Simulation summary

When HfNi2O4 (Cmmm, no. 65) is calculated with r2SCAN+U, the formation energy from the elements is -2.13 eV per atom.
When YNbCo (P4/nmm) is calculated with r2SCAN (remark: the magnetic order is undecided), the magnetic moment is 0.16 μB per atom.